Simulation summary

Q: What does HSE give for a C atom (bonded to 1 H at 1.09 Å and 3 Si at 1.86 to 1.87 Å; bonded to the added H; 0.7 Å into the 4H-SiC from the interface) at a Si vacancy with added 2 H (charge 0; 2.1 Å into the 4H-SiC from the interface) in a stack of SiO₂-covered 4H-SiC(112̄0) (remark: one small model of the interface)?
A: The q_C (IAO, ground state) is -1.07 e.